First-principles data

Within r2SCAN+rVV10, a (110)-oriented zinc-blende boron phosphide surface in F-43m (11.3 Å thick film) is found to have a CBM depth below vacuum of 5.30 eV. Within PBE, RuMo2TiN2 in Imm2 (remark: doubtful: it includes the strain energy of another functional's geometry) is found to have a formation energy of -0.44 eV atom⁻¹. Within PBEsol, the (110) surface of V2N in I41/amd (7.0 Å film) is found to have a nearest-neighbor distance averaged over all atoms of 1.902 angstrom, a z_max − z_min of the slab's atomic positions of 5.718 angstrom and a shortest nearest-neighbor distance of 1.820 angstrom. Within PBE+D3(BJ), an ultrathin sheet of Al2PCl in Pmn21 (layer count 2) is found to have a nearest-neighbor distance averaged over all atoms of 2.252 angstrom, a distance between the outermost atomic planes of 19.84 angstrom and a mean interlayer d-spacing of 10.99 angstrom.